Calculated properties

Q: What does PBEsol give for Y2Ru3Co [R-3m]?
A: The N(E) within ~0.4 eV of E_F is 1.127 states/eV per atom, the DOS spin polarization near E_F is -19.65 % and the highest spin magnetic moment among all atomic sites is 0.742 μ_B.

Task: estimate the r2SCAN+rVV10 result for Rh2Si [Pnma].
Answer: N(E) within ~0.4 eV of E_F 0.626 states/eV per atom

Q: What does WC give for a neutral Al-on-Ga antisite defect in SrGa2Al6 [P4/mmm] (36 atoms per supercell)?
A: The N(E) within ~0.4 eV of E_F is 0.415 states/eV per atom.

Q: What does HSE06 give for Sc substituting for Ta (site 1 of 2) in Ta2TiSiC4 [P3m1] (1 in 8)?
A: The N(E) within ~0.4 eV of E_F is 0.172 states/eV per atom.